First-principles data

amorphous SiO<sub>2</sub> with 4.1 OH/nm², bis(cyclopentadienyl)dimethylhafnium adsorbed on a full inhibitor layer of butylphosphonic acid (bound by BuPO3H2 + OH* → PC4H10O3* + H2O; 3.4 per nm²), less one molecule per cell,, 1.45 nm² supercell by ωB97M-V//r2SCAN+rVV10 (remark: not checked against measurements; one patch of a glass that a learned potential made; the slab has a lower form) → molecular adsorption energy (negative if bound) -0.93 eV